Computed values

the gas-phase reaction Ga(dmap) + H2O → Ga(OH) + Hdmap (dmap: 1-dimethylamino-2-propoxo) was studied in ωB97M(2)//PBE0-D3(BJ) (remark: not checked against measurements), where its reaction enthalpy at 298 K equals 32.0 kJ/mol. Within CCSD(T)//PBE0-D3(BJ), the gas-phase reaction Al(C2H5)2(dmap) → Al(C2H5)2 + dmap (dmap: 1-dimethylamino-2-propoxide) (remark: not checked against measurements) is found to have a reaction enthalpy at 298 K of 593.6 kJ/mol. Within r²SCAN-D4//PBE0-D3(BJ), the gas-phase reaction MoO2(tBu-amd)2 + NH3 → MoO2(NH2)(tBu-amd) + HtBu-amd (tBu-amd: N,N'-di-tert-butylacetamidinato) (remark: not checked against measurements) is found to have a reaction enthalpy at 298 K of 25.4 kJ/mol. Within r²SCAN-D4//ωB97X-D3(BJ), the ligand redistribution SiBr₄(g) + Al(CH₃)₃(g) → SiBr₃CH₃(g) + Al(CH₃)₂Br(g) (remark: not checked against measurements) is found to have a reaction enthalpy at 298 K of -111.8 kJ/mol. Within ωB97M(2)//PBE0-D3(BJ), the gas-phase reaction Y(nPr)3 → YH(nPr)2 + propene (remark: not checked against measurements) is found to have a reaction enthalpy at 298 K of 104.6 kJ/mol. Within ωB97M(2)//PBE0-D3(BJ), the gas-phase reaction CH3CH(CH3)CHC(CH3)CH3 → CH3C(CH3)CHC(CH3)CH3 + H (remark: not checked against measurements) is found to have a reaction enthalpy at 298 K of 360.4 kJ/mol. Within rev-vdW-DF2//PBE0-D3(BJ), the gas-phase reaction TaF3 → TaF2 + F (remark: a ground state's spin is unsure) is found to have a reaction enthalpy at 298 K of 664.0 kJ/mol. Within CCSD(T)//ωB97X-D3(BJ), the gas-phase oxidative addition of CH₃CH₂I to PtCl₂(CO) to form Pt(C₂H₅)Cl₂I(CO) (remark: the same calculation in ωB97M-V missed its lab check on transition metals' reaction enthalpies) is found to have a reaction enthalpy at 298 K of -84.1 kJ/mol. the gas-phase reaction Al(EtCp)(CH3)2 → Al(CH3)3 + cyclo[C(CH2)CHCHCHCH] was studied in ωB97M(2)//PBE0-D3(BJ) (remark: not checked against measurements), where its reaction enthalpy at 298 K equals 153.9 kJ/mol. the gas-phase reaction Si(CH3)2(N(CH3)2)2 + SiH3NHSiH3 → Si(CH3)2(N(CH3)2)(N(SiH3)2) + HN(CH3)2 (second reactant: a molecular model of an imide bridge; surface modeled: silicon nitride) was studied in ωB97M-V//ωB97X-D3(BJ) (remark: not checked against measurements), where its reaction enthalpy at 298 K equals -21.3 kJ/mol, its Gibbs energy of reaction at 100 °C and 1 bar equals -15.5 kJ/mol, its Gibbs energy of reaction at 200 °C and 1 bar equals -14.8 kJ/mol, its Gibbs energy of reaction at 300 °C and 1 bar equals -14.1 kJ/mol and its Gibbs energy of reaction at 400 °C and 1 bar equals -13.6 kJ/mol. the gas-phase reaction NH3 + cyclo[CH2SiH2CH2SiH2] → CH3SiH2CH2SiH2NH2 (second reactant: a molecular model of a carbosilane ring of two Si; surface modeled: a low-k organosilicate) was studied in ωB97M-V//ωB97X-D3(BJ) (remark: not checked against measurements), where its reaction enthalpy at 298 K equals -130.4 kJ/mol, its Gibbs energy of reaction at 100 °C and 1 bar equals -87.2 kJ/mol, its Gibbs energy of reaction at 200 °C and 1 bar equals -75.4 kJ/mol, its Gibbs energy of reaction at 300 °C and 1 bar equals -63.6 kJ/mol and its Gibbs energy of reaction at 400 °C and 1 bar equals -52.0 kJ/mol. the gas-phase reaction Lu(NEt2)3 → Lu(NHEt)(NEt2)2 + C2H4 was studied in ωB97M-V//PBE0-D3(BJ) (remark: not checked against measurements), where its reaction enthalpy at 298 K equals 83.4 kJ/mol, its Gibbs energy of reaction at 298 K and 1 bar equals 30 kJ/mol, its Gibbs energy of reaction at 500 K and 1 bar equals -7 kJ/mol and its Gibbs energy of reaction at 700 K and 1 bar equals -43 kJ/mol. Within optB88-vdW//PBE0-D3(BJ), the gas-phase reaction Ir(cod)Cp → IrCp + cod (cod: 1,5-cyclooctadiene) (remark: not checked against measurements) is found to have a reaction enthalpy at 298 K of 479.1 kJ/mol. Within ωB97M-V//PBE0-D3(BJ), the gas-phase reaction SiH3N(C(CH3)(NCH3))(CH3) → HMe-amd + SiH2 (HMe-amd: N,N'-dimethylacetamidine) (remark: not checked against measurements) is found to have a reaction enthalpy at 298 K of 269.7 kJ/mol. the gas-phase reaction Al(N(CH3)2)2(acac) → Al(N(CH3)2)2 + acac (acac: acetylacetonate) was studied in r²SCAN-D4//PBE0-D3(BJ) (remark: not checked against measurements), where its reaction enthalpy at 298 K equals 546.8 kJ/mol. the gas-phase reaction AlH(CH3)Br → AlH(CH3) + Br was studied in PBE0-D3(BJ) (remark: not checked against measurements), where its reaction enthalpy at 298 K equals 428.1 kJ/mol and its reaction entropy at 298 K and 1 bar equals 123 J/(mol K). Within PBE0-D3(BJ), the gas-phase reaction WHF4 → WF3 + HF (remark: not checked against measurements) is found to have a reaction enthalpy at 298 K of 180.5 kJ/mol and a reaction entropy at 298 K and 1 bar of 144 J/(mol K). Within CCSD(T)//ωB97X-D3(BJ), the gas-phase silylation Pt(CH2CHCH2)2 + Si2H6 → Pt(CH2CHCH2)(SiH3) + SiH3CH2CHCH2 (remark: not checked against measurements) is found to have a reaction enthalpy at 298 K of 65.7 kJ/mol. Within ωB97M-V//PBE0-D3(BJ), the gas-phase reaction SnMe(NMe2)3 + H2O → Sn(NMe2)3(OH) + CH4 (remark: not checked against measurements) is found to have a reaction enthalpy at 298 K of -42.9 kJ/mol, a Gibbs energy of reaction at 298 K and 1 bar of -42 kJ/mol, a Gibbs energy of reaction at 500 K and 1 bar of -42 kJ/mol and a Gibbs energy of reaction at 700 K and 1 bar of -42 kJ/mol. Within optB88-vdW//PBE0-D3(BJ), the gas-phase reaction Si(CH3)3(N(C(CH3)(NCH(CH3)2))(CH(CH3)2)) → Si(CH3)3(N(C(CH3)(NCHCH3))(CH(CH3)2)) + CH3 (remark: not checked against measurements) is found to have a reaction enthalpy at 298 K of 284.5 kJ/mol. the gas-phase reaction SiMe2(NMe2)2 + HF → SiMe2F(NMe2) + HNMe2 was studied in ωB97M-V//PBE0-D3(BJ) (remark: not checked against measurements), where its reaction enthalpy at 298 K equals -93.0 kJ/mol, its Gibbs energy of reaction at 298 K and 1 bar equals -103 kJ/mol, its Gibbs energy of reaction at 500 K and 1 bar equals -111 kJ/mol and its Gibbs energy of reaction at 700 K and 1 bar equals -118 kJ/mol. Within PBE0-D3(BJ)//ωB97X-D3(BJ), the gas-phase protolysis RhCp(CO)2 + HI → RhI(CO)2 + CpH (remark: the same calculation in ωB97M-V missed its lab check on transition metals' reaction enthalpies) is found to have a reaction enthalpy at 298 K of 64.7 kJ/mol. Within r²SCAN-D4//PBE0-D3(BJ), the gas-phase reaction Al(OMe)3 → AlH(OMe)2 + HCHO (remark: not checked against measurements) is found to have a reaction enthalpy at 298 K of 216.5 kJ/mol. Within r²SCAN-D4//PBE0-D3(BJ), the gas-phase reaction NH2CH2CH2NH2 → CH2CHNH2 + NH3 (remark: not checked against measurements) is found to have a reaction enthalpy at 298 K of 24.9 kJ/mol. Within CCSD(T)//ωB97X-D3(BJ), the gas-phase oxidative addition of H₂O to PtCl₂(CO)₂ to form PtH(OH)Cl₂(CO)₂ (remark: the same calculation in ωB97M-V missed its lab check on transition metals' reaction enthalpies) is found to have a reaction enthalpy at 298 K of 187.0 kJ/mol. Within PBE0-D3(BJ), the gas-phase reaction W(OiPr)5 → W(OH)(OiPr)4 + propene (remark: not checked against measurements) is found to have a reaction enthalpy at 298 K of 75.3 kJ/mol and a reaction entropy at 298 K and 1 bar of 186 J/(mol K). the bimolecular gas-phase insertion step SiF₂ + HfCl₄ → Hf(SiClF₂)Cl₃ was studied in PBE0-D3(BJ)//ωB97X-D3(BJ) (remark: the same calculation in ωB97M-V missed its lab check on transition metals' reaction enthalpies; the bond is only partly broken in the product), where its reaction enthalpy at 298 K equals -37.8 kJ/mol. the gas-phase reaction Al(N(CH3)2)(CH3)2 → AlH(CH3)2 + CH3NCH2 was studied in ωB97M-V//PBE0-D3(BJ) (remark: this method missed its lab check), where its reaction enthalpy at 298 K equals 188.6 kJ/mol. Within CCSD(T)//ωB97X-D3(BJ), the gas-phase insertion SiCl(CH3)3 + SiH2 → CH3SiH2SiCl(CH3)CH3 is found to have a reaction enthalpy at 298 K of -207.7 kJ/mol. the gas-phase reaction CH3N(CH3)CHCHN(CH3)CH3 → CH3N(CH3)CCH + HN(CH3)2 was studied in ωB97M(2)//PBE0-D3(BJ) (remark: not checked against measurements), where its reaction enthalpy at 298 K equals 154.8 kJ/mol. Within optB88-vdW//PBE0-D3(BJ), the gas-phase reaction tmeda → 2 CH3N(CH2)CH3 (tmeda: tetramethylethylenediamine) (remark: not checked against measurements) is found to have a reaction enthalpy at 298 K of 267.8 kJ/mol. Within CCSD(T)//PBE0-D3(BJ), the gas-phase reaction RhCp(CO)2 + NH3 → Rh(NH2)(CO)2 + CpH (remark: not checked against measurements) is found to have a reaction enthalpy at 298 K of 189.2 kJ/mol.